LaF3 (space group P63/mmc) by DFT (r2SCAN) => static k value 16.3 [experiment: LaF3 (hexagonal, P-3c1): static permittivity = 13]